Simulation summary

## amorphous phase of InGaZnO<sub>4</sub> (3 K/ps quench), O atom (bonded to 1 In, 2 Ga and 1 Zn at 1.88 to 2.45 Å), non-defective cell, melt-quench realization 1
HSE06 on r2SCAN geometries results
remark: such values missed their lab check; a learned potential made the glass
¹⁷O C_Q: -5.19 MHz

## amorphous oxide with a metal composition of In:Ga:Zn = 1:1:2, O atom (bonded to 4 In at 2.21 to 2.34 Å), non-defective cell, melt-quench realization 6
HSE06 on r2SCAN geometries results
remark: such values missed their lab check; a learned potential made the glass
¹⁷O C_Q: 4.66 MHz

## amorphous In-Zn oxide (In:Zn = 1:3), O atom (bonded to 1 In and 3 Zn; 2.95 Å from the defect) at an O vacancy holding one H (charge -1; as H on metal; the missing O was bonded to 4 Zn; nearest metals Zn at 1.3 Å, Zn at 1.7 Å, Zn at 1.7 Å, Zn at 2.8 Å and In at 3.3 Å)
LAK on r2SCAN geometries results
remark: such values missed their lab check; a learned potential made the glass; it may ionize in a larger cell; metals trap two of the electrons, and in HSE06 such forms are almost never as stable as charge +1; includes a lasting rearrangement of the glass
¹⁷O C_Q: -1.31 MHz

## amorphous In-Ga-Zn oxide (In:Ga:Zn = 3:1:1), O atom (bonded to 1 In and 2 Zn; 3.91 Å from the defect) at interstitial H (charge -1; as H on metal; nearest metals In at 1.8 Å, Ga at 1.9 Å, In at 2.8 Å, In at 3.0 Å and In at 3.2 Å)
LAK on r2SCAN geometries results
remark: such values missed their lab check; a learned potential made the glass; usually not the lowest form at this charge
¹⁷O C_Q: 3.24 MHz

## amorphous oxide with a metal composition of In:Ga:Zn = 5:1:3, O atom (bonded to 2 In and 2 Zn; 3.60 Å from the defect) at interstitial H (charge -1; as H on metal; nearest metals Zn at 1.7 Å, Zn at 1.8 Å, Zn at 1.9 Å, In at 3.3 Å and In at 3.3 Å)
LAK on r2SCAN geometries results
remark: such values missed their lab check; a learned potential made the glass; usually not the lowest form at this charge
¹⁷O C_Q: -1.76 MHz

## amorphous In-Ga-Zn oxide (In:Ga:Zn = 3:1:2), O atom (bonded to 1 In, 2 Ga and 1 Zn at 1.94 to 2.19 Å), defect-free, quenched sample 2
r²SCAN results
remark: such values missed their lab check; a learned potential made the glass
¹⁷O C_Q: -3.20 MHz
EFG tensor asymmetry: 0.26

## amorphous In-Ga oxide (In:Ga = 1:1), O atom (bonded to 3 In and 1 Ga; to 4 In and 1 Ga without the defect; 2.62 Å from the defect) at an O vacancy holding one H (charge +1; as H on metal; the missing O was bonded to 4 In; nearest metals In at 2.2 Å, In at 2.3 Å, In at 2.4 Å, In at 2.5 Å and In at 3.7 Å)
HSE06 on r2SCAN geometries results
remark: such values missed their lab check; a learned potential made the glass
¹⁷O C_Q: 4.41 MHz

## amorphous oxide with a metal composition of In:Ga:Zn = 2:1:2, O atom (bonded to 2 In, 1 Ga and 1 Zn; 3.30 Å from the defect) at interstitial H (charge -1; as a hydroxyl; nearest metals Ga at 2.3 Å, In at 2.4 Å, In at 2.6 Å, Zn at 2.7 Å and In at 2.9 Å)
LAK on r2SCAN geometries results
remark: such values missed their lab check; a learned potential made the glass; metals trap two of the electrons, and in HSE06 such forms are almost never as stable as charge +1
¹⁷O C_Q: -1.97 MHz

## amorphous Ga2O3, O atom (of a hydroxyl; neighbours Ga at 1.90 Å (which has 4 O), Ga at 2.15 Å (5 O); H at 0.970 Å; 0.97 Å from the defect) at interstitial H (charge +1; as a hydroxyl; nearest metals Ga at 2.4 Å, Ga at 2.6 Å, Ga at 2.6 Å, Ga at 3.1 Å and Ga at 3.4 Å)
HSE06 on r2SCAN geometries results
remark: such values missed their lab check; a learned potential made the glass; includes a lasting rearrangement of the glass; the sign means little, as η is near 1
¹⁷O C_Q: -6.15 MHz
EFG tensor asymmetry: 0.93

## amorphous oxide with a metal composition of In:Ga:Zn = 1:1:4, O atom (bonded to 2 In and 2 Zn; to 3 In and 1 Zn without the defect; 3.48 Å from the defect) at an O vacancy (charge 0; the missing O was bonded to 1 In, 1 Ga and 1 Zn; nearest metals In at 1.1 Å, Zn at 1.8 Å, Ga at 2.9 Å, Zn at 3.1 Å and Zn at 3.3 Å)
LAK on r2SCAN geometries results
remark: such values missed their lab check; a learned potential made the glass
¹⁷O C_Q: 1.53 MHz

## amorphous In-Ga-Zn oxide (In:Ga:Zn = 10:1:1), O atom (bonded to 3 In and 1 Zn; 3.92 Å from the defect) at an O vacancy holding one H (charge +1; as H on metal; the missing O was bonded to 4 In; nearest metals In at 2.2 Å, In at 2.2 Å, In at 2.5 Å, In at 3.1 Å and Zn at 3.4 Å)
r²SCAN results
remark: such values missed their lab check; a learned potential made the glass
¹⁷O C_Q: -2.50 MHz
EFG tensor asymmetry: 0.71

## amorphous oxide with a metal composition of In:Ga:Zn = 1:3:6, O atom (bonded to 4 Zn; 3.07 Å from the defect) at an O vacancy holding one H (charge -1; as H on metal; the missing O was bonded to 1 Ga and 3 Zn; nearest metals Zn at 1.4 Å, Zn at 1.4 Å, Zn at 1.6 Å, Zn at 3.4 Å and Zn at 3.4 Å)
r²SCAN results
remark: such values missed their lab check; a learned potential made the glass; metals trap two of the electrons, and in HSE06 such forms are almost never as stable as charge +1; the sign means little, as η is near 1
¹⁷O C_Q: 2.15 MHz
EFG tensor asymmetry: 0.93